- HfO₆SiSn₂ [R3, #146], -2% biaxial strain in the (0001) plane: G0W0+BSE photon energy of the first optically allowed exciton resonance 4.389 eV, refractive index at 589 nm including excitonic effects 2.170
- fluorite-type Cl₂Sr [Fm-3m, #225], +2.4% biaxial strain in the (111) plane, other dimensions held: G0W0+BSE photon energy of the first optically allowed exciton resonance 7.064 eV, refractive index at 589 nm including excitonic effects 1.767 [observed: unstrained Cl2Sr (Fm-3m): refractive index 1.65 (at 589 nm)]